Crystal  Symmetry  Method  Result
MgCo<sub>6</sub>As<sub>3</sub>P  Amm2  DFT-r2SCAN  total magnetic moment per atom 0.00 μB/atom
Rb2Sc2Sb2S  I4/mmm  r2SCAN+rVV10  solar-weighted absorptance of an optically thick sample 67 %; visible transmittance T<sub>vis</sub> at a film thickness of 10 nm 43 %; width of the hyperbolic region 0.00 eV; average interband ε₂ between 800 and 2500 nm 4.4
Au2SiBi  R-3m  DFT-r2SCAN  calculated E<sub>g</sub> 0.00 eV
intermetallic HfTa<sub>2</sub>Mo  P4/mmm  DFT-r2SCAN  plasma frequency ω<sub>p</sub> 6.05 eV; r.m.s. Fermi speed 4.65 ×10⁵ m/s; figure of merit ρ<sub>0λ</sub> 6.65 ×10⁻¹⁶ Ω m²; minimum plasma frequency 4.88 eV; largest intraband plasma frequency 6.56 eV; figure of merit ρλ along the optimal transport axis 5.57 ×10⁻¹⁶ Ω m²